Q: What does WC give for Ca on the Sr site in SrMgPt₂Zn [I-4m2, no. 119] (1 in 5) (remark: doubtful: it includes the strain energy of another functional's geometry)?
A: The substitution energy is 0.1 eV.

Task: estimate the HSE06 result for the (100) surface plane of Cr₃Rh₄ [I4/mmm, no. 139] (5.3 Å film).
Answer: calculated bandgap energy 0.0 eV

Q: What does HSE06 give for a neutral As vacancy (site 3 of 5) in Al₇As₅Sb₂ [R3m, no. 160] (42-atom cell)?
A: The calculated HOMO-LUMO energy gap ΔE_HL is 0.000 eV, the total magnetic moment per cell is 1 μB and the largest local spin magnetic moment μ_spin is 0.085 μB.

Q: What does vdW-DF-cx give for La on the Ba site in Ba₂Au₄Ga₃Sb [C222, no. 21] (1 in 6)?
A: The density of electronic states g(E) within roughly 0.4 eV on either side of the Fermi level is 0.496 states/eV per atom.

Q: What does r2SCAN give for the (110) surface of MgScRhPd [F-43m] (11.2 Å film)?
A: The calculated bandgap energy is 0.0 eV.

Task: estimate the r2SCAN+rVV10 result for Lu on the Y site (15-fold site) in Y₅Sb₃ [P6₃/mcm, no. 193] (1 in 20).
Answer: substitution energy 0.4 eV

Task: estimate the LDA result for Mn₃B₄ [Immm, no. 71].
Answer: total magnetic moment per atom 0.9 μ_B/atom

Task: estimate the SOGGA result for a neutral Zn vacancy in Y₂ZnAl₃ [Fmmm, no. 69] (36-atom cell).
Answer: density of electronic states g(E) within roughly 0.4 eV on either side of the Fermi level 0.544 states/eV per atom

Q: What does HSE06 give for In6GaN7 [R-3]?
A: The formation energy from the elements is 0.3 eV/atom.

Q: What does r2SCAN give for Cu₆Ru₆Nb₃Ir [P3m1, no. 156]?
A: The cell volume per atom is 14 Å³ per atom.

Task: estimate the r2SCAN result for a neutral O interstitial in Sr3GeO [Imma] (30-atom cell, from the pure elements).
Answer: ΔE_f -4.0 eV

Task: estimate the PBEsol result for the (100) surface plane of BeZnSn₂As₄ [I-4, no. 82] (11.4 Å film).
Answer: calculated bandgap energy 0.8 eV

Task: estimate the HSE06 result for the (100) surface plane of AgCuIn₂Te₄ [I-42m, no. 121] (6.3 Å film).
Answer: mean NN distance 2.606 angstrom, z_max − z_min of the slab's atomic positions 7.045 angstrom and shortest nearest-neighbor distance 2.553 angstrom

Q: What does HSE06 give for a neutral As vacancy in In₄PAsSb₂ [I-42m, no. 121] (32-atom cell)?
A: The calculated HOMO-LUMO energy gap ΔE_HL is 0.000 eV.

Q: What does r2SCAN give for the (11-20) surface of BaLa2Co [R3m] (4.1 Å film)?
A: The specific surface energy is 0.5 J/m2.

Task: estimate the GAM result for a neutral Al vacancy (next to 5 Al, 4 Rh, 4 Ru and 1 Ta) in TaRu2RhAl2 [P4mm] (48-atom cell, from the pure elements) (remark: doubtful: it includes the strain energy of another functional's geometry).
Answer: ΔE_f 4.3 eV